DFT results

LiMnOs3 (space group P-3m1) was studied in r2SCAN, where its calculated density equals 14.31 g/cm^3, its cohesive energy equals 5.80 eV/atom and its N(E$_{F}$) equals 0.47 per eV per atom. CuAl2Sn2P5 (space group I4/mmm) was studied in r²SCAN+rVV10, where its calculated density equals 4.75 g/cm^3, its energy relative to the most stable decomposition products equals 300 meV/atom, its cohesive energy equals 3.69 eV/atom and its N(E$_{F}$) equals 0.33 per eV per atom. YInW2N6 (space group Pmc21) was studied in r²SCAN+rVV10, where its calculated density equals 8.95 g/cm^3, its energy relative to the most stable decomposition products equals 50 meV/atom and its cohesive energy equals 6.02 eV/atom. Within r2SCAN, YMo$_{4}$N$_{5}$ (yttrium molybdenum nitride) (space group Pca2$_{1}$) is found to have a calculated density of 7.43 g/cm^3, an energy relative to the most stable decomposition products of 20 meV/atom, a cohesive energy of 5.89 eV/atom and a N(E$_{F}$) of 0.22 per eV per atom. Hg$_{2}$ZnO$_{3}$ (mercury zinc oxide) (space group Pc) was studied in r²SCAN+rVV10, where its calculated density equals 9.83 g/cm^3, its energy relative to the most stable decomposition products equals 28 meV/atom and its cohesive energy equals 2.78 eV/atom. TiRuO$_{4}$ (titanium ruthenium oxide) (space group I4$_{1}$md) was studied in r2SCAN, where its calculated density equals 5.59 g/cm^3, its energy relative to the most stable decomposition products equals 44 meV/atom, its cohesive energy equals 5.94 eV/atom and its N(E$_{F}$) equals 0.08 per eV per atom. SiSe (space group P2$_{1}$/c) was studied in r²SCAN+rVV10, where its calculated density equals 3.63 g/cm^3 and its cohesive energy equals 4.09 eV/atom. Within r2SCAN, SrZr$_{3}$CS$_{5}$ (space group P$\bar{1}$) is found to have a calculated density of 4.03 g/cm^3, an energy relative to the most stable decomposition products of 102 meV/atom, a cohesive energy of 5.85 eV/atom and a N(E$_{F}$) of 0.32 per eV per atom.